Calculated properties

We ran HSE06 on CeSnO4 [P4/mmm] (remark: without LO-TO splitting) and found that its highest-frequency Γ mode without LO–TO splitting is 644 cm^-1. We ran r2SCAN on ZnAg2SiTe4 [I-42m] (remark: without LO-TO splitting) and found that its highest-frequency Γ mode without LO–TO splitting is 344 cm^-1.